Calculations on thermal ALD of Ru on Ru(0001) from Ru(cymene)(tmm), then HI, then H2 (doses: 10 Pa for 2 s then 100 Pa for 10 s then 100 Pa for 10 s, with 5 s purges, cymene: p-cymene, tmm: trimethylenemethane) with a mean-field microkinetic model on r2SCAN+rVV10//rev-vdW-DF2 (worse than guessing on published processes) (remark: this model missed its lab check; the model has no sink for the precursor's carbon, so any that stays limits growth; self-limited growth) yield a net Ru growth per cycle (400 °C) of 1.0 atoms/nm².